Simulation summary

Fr5PdO2Se (#123) by r²SCAN+rVV10 → magnitude of the Pd spin magnetic moment with spin-orbit coupling 0.40 μB, magnitude of the O spin magnetic moment with spin-orbit coupling 0.25 μB, total spin magnetic moment with spin-orbit coupling 0.98 μB per formula unit